r2SCAN run on monoclinic Ag2Zn7Ga2 (space group C2/m) finished: 4p orbital population per Ga atom (occupied states) = 3.2, gallium 4p band centre (filled states only, Fermi level at zero) = -3.84 eV
r2SCAN run on trigonal Sr3Cu2TaO9 (space group P-3m1) finished: atomic volume = 11.8 Å3/atom